Calculated properties

## nitrogen-doped polar orthorhombic Hf0.5Zr0.5O2 (space group Pca2_1), N on 3.12% of anion sites, compensating V_O on 1.56% of O sites, (111) thin film, in-plane biaxial strain 0%, one Hf16Zr16O61N2 quasirandom supercell, homogeneous ferroelectric switching along the Pbcm path in which O²⁻ penetrates the cation planes
r²SCAN+rVV10 results
remark: this method missed its lab check; real films switch at far lower fields
intrinsic coercive field from the path's steepest slope (forward): 18.2 MV/cm
intrinsic coercive field from the path's steepest slope (backward): 17.1 MV/cm

## wurtzite AlN alloyed with Zn and Hf at 8.33% and 8.33% of the cation sites, respectively, +3% biaxially strained (0001) film, disorder represented by a single Al40Zn4Hf4N48 SQS, concerted polarization flip through the flat-layered hexagonal structure
DFT (LDA) results
remark: the same calculation in r2SCAN+rVV10 missed its lab check; real films switch at far lower fields
intrinsic coercive field from the path's steepest slope (forward): 15.8 MV/cm
intrinsic coercive field from the path's steepest slope (backward): 16.2 MV/cm

## wurtzite ZnO alloyed with Li and Sc at 8.33% and 8.33% of the cation sites, respectively, stress-free, single Zn40Li4Sc4O48 special quasirandom structure, collective polarization reversal through the hexagonal-BN-like intermediate
DFT-r2SCAN results
remark: the same calculation in r2SCAN+rVV10 missed its lab check; real films switch at far lower fields
intrinsic coercive field from the path's steepest slope (forward): 10.7 MV/cm
intrinsic coercive field from the path's steepest slope (backward): 9.5 MV/cm

## lanthanum-doped ZrO2 in the polar Pca2_1 phase, La on 6.25% of cation sites with compensating V_O on 1.56% of O sites, (111) thin film, in-plane biaxial strain -1%, one Zr30La2O63 quasirandom supercell, homogeneous ferroelectric switching along the Pbcm path in which O²⁻ penetrates the cation planes
r²SCAN+rVV10 results
remark: this method missed its lab check; real films switch at far lower fields
intrinsic coercive field from the path's steepest slope (forward): 13.9 MV/cm
intrinsic coercive field from the path's steepest slope (backward): 13.1 MV/cm

## polar o-HfO2 with 6.25% of the cations replaced by La, placed by filling adjacent cation planes normal to its b axis in turn, and 1.56% of the O sites vacant for compensation, Hf30La2O63 simulation cell under stress-free conditions, homogeneous 180° switching with the roles of the ferroelectric and spacer layers reversed
DFT-PBEsol results
remark: the same calculation in r2SCAN+rVV10 missed its lab check; another path to the same state is lower; real films switch at far lower fields
intrinsic coercive field from the path's steepest slope (forward): 17.0 MV/cm
intrinsic coercive field from the path's steepest slope (backward): 13.8 MV/cm

## gadolinium-doped HfO2 in the polar Pca2_1 phase, Gd on 6.25% of cation sites with compensating V_O on 1.56% of O sites, (001) film, -2% biaxial strain, Hf30Gd2O63 SQS cell, homogeneous polarization switching via the tetragonal phase
r²SCAN+rVV10 results
remark: this method missed its lab check; real films switch at far lower fields
intrinsic coercive field from the path's steepest slope (forward): 16.3 MV/cm
intrinsic coercive field from the path's steepest slope (backward): 10.1 MV/cm

## Pca2₁ Hf0.5Zr0.5O2 with Y on 6.25% and W on 3.12% of the cation sites, zero stress, single Zr15Hf14Y2WO64 SQS, homogeneous polarization switching via the tetragonal phase
r²SCAN+rVV10 results
remark: this method missed its lab check; real films switch at far lower fields
intrinsic coercive field from the path's steepest slope (forward): 12.0 MV/cm
intrinsic coercive field from the path's steepest slope (backward): 11.2 MV/cm

## magnesium-doped HfO2 in the polar Pca2_1 phase, Mg on 6.25% of cation sites with compensating V_O on 3.12% of O sites, (111) epitaxial film, biaxial strain of -2%, alloy modelled by one Hf30Mg2O62 SQS, spatially uniform switching where the spacer layers turn polar and the polar layers turn into spacers
DFT-r2SCAN results
remark: the same calculation in r2SCAN+rVV10 missed its lab check; real films switch at far lower fields
intrinsic coercive field from the path's steepest slope (forward): 10.4 MV/cm
intrinsic coercive field from the path's steepest slope (backward): 3.4 MV/cm

## Hf0.5Zr0.5O2:(Al,H) in the polar Pca2₁ phase, 6.25% cation-site Al and 3.12% anion-site H, cell relaxed to zero stress, single Hf15Zr15Al2O62H2 SQS, all units switched together through Pbcm, oxygen penetrating the cation planes
DFT (LDA) results
remark: the same calculation in r2SCAN+rVV10 missed its lab check; real films switch at far lower fields
intrinsic coercive field from the path's steepest slope (forward): 16.3 MV/cm
intrinsic coercive field from the path's steepest slope (backward): 15.8 MV/cm

## terbium-doped HfO2 in the polar Pca2_1 phase, Tb on 6.25% of cation sites with compensating V_O on 1.56% of O sites, stress-free cell, one SQS of composition Hf30Tb2O63, uniform +P to -P reversal, polar ↔ spacer layers
DFT-PBEsol results
remark: the same calculation in r2SCAN+rVV10 missed its lab check; another path to the same state is lower; real films switch at far lower fields
intrinsic coercive field from the path's steepest slope (forward): 16.3 MV/cm
intrinsic coercive field from the path's steepest slope (backward): 13.7 MV/cm

## wurtzite GaN alloyed with Be and Sn at 4.17% and 4.17% of the cation sites, respectively, stress-free, single Ga44Be2Sn2N48 special quasirandom structure, collective polarization reversal through the hexagonal-BN-like intermediate
DFT-PBEsol results
remark: the same calculation in r2SCAN+rVV10 missed its lab check; real films switch at far lower fields
intrinsic coercive field from the path's steepest slope (forward): 35.2 MV/cm
intrinsic coercive field from the path's steepest slope (backward): 35.3 MV/cm

## wurtzite-type AlN containing Si at 6.25% of cation sites and charge-balancing cation vacancies at 2.08% of cation sites, +2% biaxially strained (0001) film, disorder represented by a single Al44Si3N48 SQS, concerted polarization flip through the flat-layered hexagonal structure
DFT (LDA) results
remark: the same calculation in r2SCAN+rVV10 missed its lab check; real films switch at far lower fields
intrinsic coercive field from the path's steepest slope (forward): 25.3 MV/cm
intrinsic coercive field from the path's steepest slope (backward): 25.5 MV/cm

## wurtzite AlN alloyed with Ca and Ti at 16.7% and 16.7% of the cation sites, respectively, +2% biaxially strained (0001) film, disorder represented by a single Al32Ca8Ti8N48 SQS, concerted polarization flip through the flat-layered hexagonal structure
DFT (LDA) results
remark: the same calculation in r2SCAN+rVV10 missed its lab check; real films switch at far lower fields
intrinsic coercive field from the path's steepest slope (forward): 18.6 MV/cm
intrinsic coercive field from the path's steepest slope (backward): 17.3 MV/cm

## Si-substituted Pca2₁ Hf0.25Zr0.75O2, 3.12% of cation sites, zero stress, single Zr24Hf7SiO64 SQS, homogeneous polarization switching via the tetragonal phase
r²SCAN+rVV10 results
remark: this method missed its lab check; real films switch at far lower fields
intrinsic coercive field from the path's steepest slope (forward): 6.8 MV/cm
intrinsic coercive field from the path's steepest slope (backward): 6.6 MV/cm

## Pca2₁ Hf0.5Zr0.5O2 with Sc on 12.5% and Mo on 6.25% of the cation sites, stress-free cell, one SQS of composition Hf13Zr13Sc4Mo2O64, uniform +P to -P reversal, polar ↔ spacer layers
DFT-PBEsol results
remark: the same calculation in r2SCAN+rVV10 missed its lab check; another path to the same state is lower; real films switch at far lower fields
intrinsic coercive field from the path's steepest slope (forward): 10.4 MV/cm
intrinsic coercive field from the path's steepest slope (backward): 12.2 MV/cm

## ZrO2, polar orthorhombic phase (Pca21), coherent (nucleation-free) switching with polar-spacer role reversal, (011) film, -3% biaxial strain
DFT (LDA) results
remark: the same calculation in r2SCAN+rVV10 missed its lab check; real films switch at far lower fields
intrinsic coercive field from the path's steepest slope (forward): 10.2 MV/cm
intrinsic coercive field from the path's steepest slope (backward): 10.0 MV/cm